- ordered Mg0.25Cd0.75S (P-43m, no. 215): PBEsol0 V/N 24.0 A^3/atom
- RhPt5In2 (Pbam, no. 55), Ir-on-Rh substitution, 1 out of 4: r2SCAN unit-cell parameter a 5.671 Å, lattice parameter b 11.35 Å, c lattice constant 3.978 Å, mean distance between the dopant and its 12 nearest neighbours 2.820 Å, ΔV/V (per-atom volumes) 0.071 %
- Pd3Au4Cu (C2/m, no. 12), (010) face, 8.0 Å thin film: HSE06 (remark: doubtful: it includes the strain energy of another functional's geometry) surface energy σ 1.22 J m-2
- PtAu3 (I4/mmm, no. 139), (100) face, 10.3 Å thin film: LDA (remark: doubtful: it includes the strain energy of another functional's geometry) surface energy σ 1.88 J m-2
- InGa3Al2N6 (P3m1, no. 156), neutral N monovacancy (site 4 of 6), 36-site supercell, all Δμ = 0 relative to the elemental phases: LDA (remark: doubtful: it includes the strain energy of another functional's geometry) formation enthalpy 4.38 eV
- Zr2MoN3 (C2/m, no. 12): HSE12s electronic DOS in a window of about ±0.4 eV centered on the Fermi energy 0.238 states/eV per atom
- orthorhombic Cu2ZnSiSe4, Pb-on-Si substitution, 1 out of 4: DSH calculated electronic gap between occupied and empty levels 1.228 eV
- ScHfRhZn (P4mm): PBEsol+DMFT largest local d moment surviving at long times in the paramagnet 0.059 μ_B, highest instantaneous on-site magnetic moment of the d electrons 1.217 μ_B, m*/m_band 1.033
- triclinic CaGe2O5, Ta-on-Ca substitution, 1 out of 4: SCAN+rVV10 total spin magnetic moment of the cell 1 μ_B, largest local spin magnetic moment μ_spin 0.229 μ_B
- Rh4Ni3PtGe4 (P-43m, no. 215): optB86b-vdW formation energy from the elements -0.30 eV atom⁻¹
- Ti2Pt3Zn2 (R-3m, no. 166), (0001) face, 6.6 Å thin film: SevenNet-0 (machine-learned potential) surface energy σ 0.87 J m-2
- CdGeBr4 (C2/m), sheet, 2 layers: r2SCAN+rVV10 valence band maximum below the vacuum level 6.65 eV
- HfGe (Fm-3m, no. 225), Al-on-Ge substitution, 1 out of 16: MACE-MPA-0 (machine-learned potential) substitutional energy 1.45 eV
- D019 Fe3Ge (P6_3/mmc, no. 194), (10-10) face, 8.8 Å thin film: PBEsol+DMFT largest local d moment surviving at long times in the paramagnet 2.162 μ_B, highest instantaneous on-site magnetic moment of the d electrons 2.518 μ_B
- Co2Ge3O8 (C2/m, no. 12), (100) face, 14.3 Å thin film: HSE12s conduction band minimum below the vacuum level 2.11 eV
- Ga2Al3As3Sb2 (Imm2, no. 44), (100) face, 8.3 Å thin film: HSE06 surface energy σ 0.65 J m-2
- Rh7Pt5 (C2/m, no. 12), Au-on-Pt substitution (next to 3 Pt and 9 Rh), with 20% gold: r2SCAN+rVV10 electronic DOS in a window of about ±0.4 eV centered on the Fermi energy 1.529 states/eV per atom
- WMoRhAl5 (P4/mmm, no. 123), Zn-on-Al substitution (next to 6 Al, 2 Mo, 2 Rh and 2 W), 1 out of 20: MACE-MPA-0 (machine-learned potential) substitutional energy -0.02 eV
- Ir2NiO6 (P4_2/mnm, no. 136), (001) face, 13.9 Å thin film: HSE06 largest local spin magnetic moment μ_spin 1.708 μ_B
- K2LiAgTiS4 (P1, no. 1): mBEEF (remark: doubtful: it includes the strain energy of another functional's geometry) formation energy from the elements -1.23 eV atom⁻¹
- Pt2Au2Cu3 (P-1, no. 2), (100) face, 8.1 Å thin film: r2SCAN nearest-neighbor distance averaged over all atoms 2.555 Å, slab thickness between the outermost nuclei 7.083 Å, minimum distance between any two atoms 2.481 Å
- ordered Hf0.5Zr0.5O2 (I4_1/amd, no. 141), (110) face, 7.1 Å thin film: MS2 valence band maximum below the vacuum level 5.32 eV
- CaAl2Se4 (I422, no. 97), (100) face, 14.9 Å thin film: r2SCAN surface energy σ 0.19 J m-2
- SnZnSeTe, neutral Se monovacancy in a sheet, 36-site supercell, all Δμ = 0 relative to the elemental phases: r2SCAN (remark: doubtful) formation enthalpy 3.46 eV
- Rh4PdPt3O8 (R-3m): PBEsol+DMFT largest local d moment surviving at long times in the paramagnet 0.173 μ_B, highest instantaneous on-site magnetic moment of the d electrons 1.029 μ_B, m*/m_band 1.135
- zeta′-Au5Sn, Y-on-Sn substitution, 1 out of 4: PBEsol unit-cell parameter a 5.094 Å, c lattice constant 14.41 Å, mean distance between the dopant and its 12 nearest neighbours 2.956 Å, ΔV/V (per-atom volumes) 0.648 %
- TiNb2Ge6 (C222), (001) surface, 13.5 Å film: PBEsol calculated E_gap 0.00 eV
- Hf2VPt (P4/mmm, no. 123), (110) face, 9.2 Å thin film: PBEsol+SOC (remark: doubtful: the run may have ended in a false, metastable or unconverged electronic or spin state) net spin moment 0.00 μB/atom
- Nb3CN2 (Cmc21), neutral Nb vacancy (next to 1 C and 5 N), 24-atom cell, from the pure elements: r2SCAN formation enthalpy 3.03 eV
- SrRhAs (P6_3/mmc, no. 194), (11-20) face, 4.2 Å thin film: LDA (remark: doubtful: it includes the strain energy of another functional's geometry) surface energy σ 1.23 J m-2
- ScZr2PdCu2Al3 (Amm2), Au substituting for Pd, 1 in 4: HSEsol electronic DOS in a window of about ±0.4 eV centered on the Fermi energy 0.478 states/eV per atom
- MgCd5S4Te2 (P3m1): r2SCAN unit-cell parameter a 4.308 Å, c lattice constant 20.99 Å